We ran B3LYP on LiCd2GaS4 (space group I-42m) (on the lattice of LiZn2GaS4) and found that its calculated band gap is 3.82 eV.
When copper nickel oxide (CuNiO₂) (space group C2/m) (biaxially strained by -0.5% in the (001) plane) is calculated with HSE06 hybrid DFT (remark: doubtful), the calculated band gap is 2.38 eV. In experiments on CuNiO2 (phase not stated), the band gap is 2.4 eV (sol-gel film, grain size 115 nm).